## H at the asymmetric grain boundary (Σ75, 52.2°, (3 -4 0)/(2 -11 10)) in face-centered cubic Ir, minimum-energy arrangement found, solute density 3.61 atoms nm⁻²
RPBE results
remark: not checked against measurements
ΔE_seg averaged per solute atom, reference most stable site in bulk Ir (negative = bound): -0.82 eV

## gaseous SiOI2⁺, doublet, cation of: diiodooxosilicon
ωB97X-D3(BJ) results
ZPE correction: 0.136 eV

## Mn at the Σ7 (0001) twist GB in hcp Ru, most energetically favourable site, 1 impurity atom per 1.33 nm²
DFT-r2SCAN results
smallest Mn-Ru spacing around the Mn solute: 2.58 angstrom
atoms-in-molecules (AIM) charge of the Mn solute atom: 0.72 e
Hirshfeld magnetic moment of the Mn solute: 3.40 Bohr magnetons
atomic volume of the Mn solute (Voronoi): 14.2 Å^3

## adsorbed MoO2 on Si-terminated Mo3Si(110)
detailed balance with unit sticking on r2SCAN+rVV10//rev-vdW-DF2 results
remark: the same calculation in rev-vdW-DF2 missed its lab check on binding energies
log10 k_des (s⁻¹) at 200 °C: -43.8
log10 k_des (s⁻¹) at 300 °C: -32.9
log10 k_des (s⁻¹) at 400 °C: -25.3

## clean (110) surface of molybdenum, trimethoxy(phenyl)silane adsorbed, 1.12 nm² supercell
RPBE//r2SCAN+rVV10 results
remark: not checked against measurements; crowded by its periodic images
non-dissociative adsorption energy (negative if bound): -1.16 eV

## gaseous SiH3(NC4H8), name: (pyrrolidino)silane
ωB97M-V//ωB97X-D3(BJ) results
E(cation//cation) − E(cation//neutral): -0.61 eV

## indium zinc oxide (amorphous, 1 In per 5 Zn), O atom (bonded to 1 In and 3 Zn; 3.20 Å from the defect) at an O vacancy holding one H (charge +1; as H on metal; the missing O was bonded to 4 Zn; nearest metals Zn at 1.9 Å, Zn at 2.0 Å, Zn at 2.0 Å, Zn at 2.8 Å and Zn at 3.1 Å)
LAK on r2SCAN geometries results
remark: such values missed their lab check; a learned potential made the glass
¹⁷O quadrupole coupling constant (C_Q): 5.80 MHz

## hexagonal 4H-BiScO3, P31c symmetry, under stress-free conditions
r2SCAN+rVV10 results
remark: not checked against measurements; the 4H hexagonal cell's phonons weren't tested
average Bi bond length: 2.279 angstrom
Bi-site ECoN: 4.3
average Sc bond length: 2.090 angstrom
Sc-site ECoN: 5.6

## elementary step CH3CH(CH2)NC(CH3)N* → CH3C(N)NCH(CH2)CH2* + H* at the Al/Co-terminated (110) surface of CoAl
r2SCAN+rVV10//rev-vdW-DF2 results
remark: the same calculation in rev-vdW-DF2 missed its lab check; the slab's lower magnetic state isn't used
activation energy (E_a) relative to the adsorbed reactant state: 1.00 eV

## gaseous InCl(NEtMe)⁺, rearranged, cation of: chloro(ethylmethylamido)indium
ωB97M-V//ωB97X-D3(BJ) results
remark: the ion is at best metastable
spin multiplicity of the lowest electronic state: 1

## oxidative addition reaction W(CO)5 + NH3 → WH(NH2)(CO)5 in the gas phase
ωB97M-V//ωB97X-D3(BJ) results
quantum tunnelling correction factor at 100 °C from the Eckart model for the highest transition state: 2.1
quantum tunnelling correction factor at 200 °C from the Eckart model for the highest transition state: 1.6
quantum tunnelling correction factor at 300 °C from the Eckart model for the highest transition state: 1.4
quantum tunnelling correction factor at 400 °C from the Eckart model for the highest transition state: 1.2

## aqueous reaction of H3PO4 with Si(NH2)F2–N(SiH3)2 (a molecular model of silicon nitride) to cleave the Si–N linkage, 3 extra explicit H2O, [etchant] = 1 M, associative pathway
r2SCAN-D4/SMD//B3LYP-D4 results
remark: this method missed its lab check; the change with temperature is unreliable; ωB97M-V's Si-N barriers are far below those from measured etch rates
log10 of the Eyring rate constant per bond (s⁻¹) at 80 °C and 1 M etchant: 6.3
log10 of the Eyring rate constant per bond (s⁻¹) at 160 °C and 1 M etchant: 5.4